According to LMBJ, LaYGeMoO8 in I-4 (remark: doubtful) has a harmonic mean of the directional hole effective masses of 2.901 m_0.
According to PBEsol, BaSrNF in #160 (remark: doubtful) has a harmonic mean of the directional hole effective masses of 4.884 m_0.
According to optB88-vdW, LiInSSe in #24 has a harmonic mean of the directional hole effective masses of 0.494 m_0.
According to TM, ordered Rb0.5Cs0.5YSe2 in #187 has a harmonic mean of the directional hole effective masses of 0.591 m_0.
At the LDA level, ordered AgAlSe0.5S1.5 in #5 (remark: doubtful) shows a harmonic mean of the directional hole effective masses of 0.580 m_0.
According to r2SCAN, CaCd2Ga2N4 in #8 has a harmonic mean of the directional hole effective masses of 0.322 m_0.
According to AM05, MgZn5Se6 in #156 has a harmonic mean of the directional hole effective masses of 0.303 m_0.
According to LDA (VWN), K2GaH5 in P4/mmm has a harmonic mean of the directional hole effective masses of 0.650 m_0.
At the PBEsol level, NaAsSe2 in #166 (remark: doubtful) shows a harmonic mean of the directional hole effective masses of 0.647 m_0.
According to r2SCAN+D3(BJ), ordered ZnS0.4Se0.4Te0.2 in #160 has a harmonic mean of the directional hole effective masses of 0.322 m_0.
At the PBEsol level, CsKCa2Sb2 in P4mm shows a harmonic mean of the directional hole effective masses of 0.847 m_0, a G_Hill of 8.52 GPa, an isotropic Young's modulus in the Voigt–Reuss–Hill (VRH) scheme of 22.23 GPa, a C11 of 38.48 GPa and a C12 of 5.45 GPa.
According to PBEsol, Rb2Ag2ThO4 in #12 has a harmonic mean of the directional hole effective masses of 1.694 m_0, a G_Hill of 19.11 GPa, an isotropic Young's modulus in the Voigt–Reuss–Hill (VRH) scheme of 51.24 GPa, a highest Γ-point phonon frequency of the simulation cell of 619.8 1/cm, a Poisson's ratio (Voigt–Reuss–Hill average) of 0.341 and a longitudinal sound velocity vl (polycrystalline) of 3.464 km/s.
According to PBEsol, Ca2WS5 in #5 has a harmonic mean of the directional hole effective masses of 1.258 m_0, a G_Hill of 8.41 GPa, an isotropic Young's modulus in the Voigt–Reuss–Hill (VRH) scheme of 23.10 GPa, a Poisson's ratio (Voigt–Reuss–Hill average) of 0.373 and a longitudinal sound velocity vl (polycrystalline) of 3.470 km/s.
At the HSE06 level, Al4AsSb3 in I-42m shows a harmonic mean of the directional hole effective masses of 0.211 m_0.
According to r2SCAN+D3(BJ), In3AsS2Se4 in #8 (remark: doubtful) has a harmonic mean of the directional hole effective masses of 0.597 m_0.
At the r2SCAN level, CaIn2Se4 in #227 shows a harmonic mean of the directional hole effective masses of 0.794 m_0.
At the r2SCAN+rVV10 level, CaPbCdO2ICl in #8 shows a harmonic mean of the directional hole effective masses of 1.200 m_0.
According to PBEsol, CsKScBiTe4 in #10 has a harmonic mean of the directional hole effective masses of 0.545 m_0, a G_Hill of 16.75 GPa, an isotropic Young's modulus in the Voigt–Reuss–Hill (VRH) scheme of 42.37 GPa, a highest Γ-point phonon frequency of the simulation cell of 203.3 1/cm, a ΔE_mix vs. P2/m K2ScBiTe4 and P2/m Cs2ScBiTe4 of 1.159 meV per atom and a Poisson's ratio (Voigt–Reuss–Hill average) of 0.265.
At the WC level, Si5Sn in #119 (remark: doubtful: the gap is so narrow that the bands may be inverted) shows a harmonic mean of the directional hole effective masses of 0.183 m_0.
At the r2SCAN level, KTlAu4Nb2S8 in #6 shows a harmonic mean of the directional hole effective masses of 0.940 m_0.
According to rVV10, SrSb2O4 in #12 has a harmonic mean of the directional hole effective masses of 1.579 m_0, a G_Hill of 16.54 GPa, an isotropic Young's modulus in the Voigt–Reuss–Hill (VRH) scheme of 41.34 GPa and a Poisson's ratio (Voigt–Reuss–Hill average) of 0.250.
According to SOGGA, IrGaS in #31 has a harmonic mean of the directional hole effective masses of 0.309 m_0, a G_Hill of 92.50 GPa, an isotropic Young's modulus in the Voigt–Reuss–Hill (VRH) scheme of 232.8 GPa, a Poisson's ratio (Voigt–Reuss–Hill average) of 0.258 and a longitudinal sound velocity vl (polycrystalline) of 5.240 km/s.
According to r2SCAN, ordered CuInS1.5Te0.5 in #5 has a harmonic mean of the directional hole effective masses of 0.262 m_0.
According to PBEsol, KClF2 in P63/mmc (remark: doubtful) has a harmonic mean of the directional hole effective masses of 3.264 m_0.
According to LDA, Tl2SnZn2Te4 in #12 (remark: doubtful: the gap is so narrow that the bands may be inverted) has a harmonic mean of the directional hole effective masses of 0.274 m_0.
At the r2SCAN level, Sc4Te3SeS3 in #5 shows a harmonic mean of the directional hole effective masses of 0.458 m_0.
At the r2SCAN level, GaTaO4 in F-43m (remark: doubtful) shows a harmonic mean of the directional hole effective masses of 3.527 m_0.
According to HSEsol, Rb2SnCd2Te4 in #12 (remark: doubtful) has a harmonic mean of the directional hole effective masses of 0.639 m_0.
At the PBEsol level, ordered AlAs0.25P0.75 in #156 shows a harmonic mean of the directional hole effective masses of 0.363 m_0, a G_Hill of 42.43 GPa, an isotropic Young's modulus in the Voigt–Reuss–Hill (VRH) scheme of 108.8 GPa, a C11 of 145.9 GPa and a C12 of 58.30 GPa.
According to TASK, ZnThBr6 in #12 has a harmonic mean of the directional hole effective masses of 1.736 m_0.
At the optPBE-vdW level, Mg4AlGa3As4O4 in P1 shows a harmonic mean of the directional hole effective masses of 2.714 m_0 and a ΔE_mix vs. Pca21 MgGaAsO and Pca21 MgAlAsO of 0.388 meV per atom.
At the PBEsol level, Nb4Ir4Ga2BiSb in I-4 shows a harmonic mean of the directional hole effective masses of 0.397 m_0, a G_Hill of 70.22 GPa, an isotropic Young's modulus in the Voigt–Reuss–Hill (VRH) scheme of 187.1 GPa, a C11 of 266.5 GPa and a C12 of 146.9 GPa.